We ran DFT-r2SCAN on tetragonal Y₅ZnSe₄ in I4/m and found that its real permittivity ε′ at 633 nm is -0.95 and its imaginary permittivity ε″ at 633 nm is 8.3.

When orthorhombic Bi₃ScO₇ in C222₁ is calculated with DFT-r2SCAN, the Bi 6s PDOS at EF (states/eV/Bi atom) is 0.056, the Bi 6p PDOS at EF (states/eV/Bi atom) is 0.014, the Sc 3d PDOS at EF (states/eV/Sc atom) is 0.031 and the O 2p PDOS at EF (states/eV/O atom) is 0.065.

When HfNi2Ga5 in I4/mmm is calculated with DFT-r2SCAN, the CIELAB lightness L* is 79, the a* is 1, the b* value is 4 and the chroma in the CIE L*a*b* colour space is 4.

We ran r2SCAN+rVV10 on NbVSe4 in P-6m2 and found that its Nb 4d PDOS at EF (states/eV/Nb atom) is 0.72, its V 3d PDOS at EF (states/eV/V atom) is 0.20 and its Se 4p PDOS at EF (states/eV/Se atom) is 0.061.

When YbFe6Ge6 in P6/mmm is calculated with DFT-r2SCAN, the largest sphere-integrated spin magnetic moment is 2.56 μ_B and the ΔE (lowest non-altermagnetic order minus lowest altermagnetic order) is -316 meV per magnetic atom. Experimentally, YbFe6Ge6 (P6/mmm) has an ordered moment of 1.62 μB (HfFe6Ge6 type, for Fe, canted state below spin reorientation, 69 deg from c-axis, neutron diffraction).

We ran r2SCAN+U+rVV10 on KHgCrCl6 in P-31c and found that its mn* parallel to the (001) plane is 48 mₑ.

We ran r2SCAN+rVV10 on orthorhombic AgOsCl₂F₆ in Cmmm and found that its 2p-projected electron count per F site in the occupied bands is 5.5 and its fluorine 2p band centre (filled states only, valence band top at zero) is -4.51 eV.

We ran DFT-r2SCAN on orthorhombic SrPb₂UO₈ in Cmmm and found that its heat of formation is -2.10 eV/atom.

When monoclinic RaYbAgS₃ in C2/m is calculated with DFT-r2SCAN, the size of the spin moment per ytterbium atom with spin-orbit interaction included is 0.55 μ_B and the net spin moment with SOC is 0.86 μB per formula unit.

We ran DFT-r2SCAN on orthorhombic BaPt₂Al in Pmmn and found that its ρλ product along the least favorable axis is 94.8 ×10⁻¹⁶ Ω m².

We ran r2SCAN+rVV10 on trigonal BiTiS₂ in P3m1 and found that its ωp is 4.62 eV, its rms Fermi velocity ⟨v_F²⟩^(1/2) is 5.27 ×10⁵ m/s, its ρ·λ is 13.4 ×10⁻¹⁶ Ω m², its ωp,min is 3.88 eV, its largest principal plasma frequency is 4.95 eV and its ρλ product along the best axis is 12.0 ×10⁻¹⁶ Ω m².

When monoclinic Mg₃PtGa₃ in C2/m is calculated with DFT-r2SCAN, the ⟨V_Bader⟩(Mg) is 6.7 Å^3, the ⟨V_Bader⟩(Pt) is 30.1 Å^3 and the ⟨V_Bader⟩(Ga) is 25.5 Å^3.